Simulation summary

Formula  Space group  Case  Method  Computed band gap [eV]  measured
Al₃CuPt  Imm2, #44  -  DFT (PBEsol)  0.0  -
UCoGa5  P4/mmm  -  WC  0.0  band gap 0 eV (a metal, no gap)
AuF₆I  Immm, #71  -  DFT (r2SCAN)  0.7  -
CdGa₂Ti  P4/mmm, #123  -  WC  0.0  -
BiI₆KMg  P312, #149  +1% biaxial strain in the (0001) plane  r2SCANh  3.7  -
Se₂TaTe₂Zr  P3̄m1, #164  at 1 GPa  HSE06+D3(BJ)  0.0  -
AsB₂Sb  R3m, #160  -  DFT-LDA  0.6  -
Ni3N  P6322  -  DFT (r2SCAN)  0.0  -